GeI3 [R-3] / GW (G0W0 from r2SCAN) / calculated energy gap 3.91 eV